Computed values

We ran r²SCAN on cubic CuCoTiHf (#216) and found that its abs(m_spin) on Hf (SOC) is 0.19 μB, its abs(m_spin) on Ti (SOC) is 0.65 μB, its abs(m_spin) on Co (SOC) is 1.54 μB and its total spin magnetization with SOC is 0.11 μB per formula unit. When Tl5US5 (C2/m) is calculated with r2SCAN+rVV10, the abs(m_spin) on U (SOC) is 1.11 μB. When orthorhombic Pt5Rh2Ni (#69) is calculated with r²SCAN, the abs(m_spin) on Ni (SOC) is 1.06 μB, the abs(m_spin) on Rh (SOC) is 0.94 μB, the abs(m_spin) on Pt (SOC) is 0.36 μB and the total spin magnetization with SOC is 4.54 μB per formula unit. We ran r²SCAN on rhombohedral Pd2CoNiTe6 (#146) and found that its abs(m_spin) on Ni (SOC) is 0.62 μB, its abs(m_spin) on Co (SOC) is 1.09 μB and its total spin magnetization with SOC is 1.42 μB per formula unit.